Computed values

## 4H-SiC [P6₃mc, #186], Ni replacing Si, 4H polytype, charge -2, spin 1, on the hexagonal site of Si, about C3v symmetry, nucleus: C with 4 Si at 1.87 to 1.90 Å, 4.77 Å from the atom with the most spin, mean of 6 alike
HSE06 results
carbon-13 contact hyperfine coupling: 3.99 MHz
dipolar part of the ¹³C hyperfine interaction, (A∥ − A_iso)/2: 0.73 MHz
∫(ρ↑ − ρ↓) dV over the atom's Voronoi cell: 0.011 electrons
l = 0 projected spin population in the atom's PAW sphere: 0.001 electrons
p contribution to the site's PAW-sphere spin magnetisation: 0.006 electrons